DFT results

We ran DFT-PBEsol on Sn_Mg in AlB2-type MgB2 [P6/mmm] (substitution level 1/24) and found that its DOS near EF (about ±0.4 eV) is 0.221 states/eV per atom.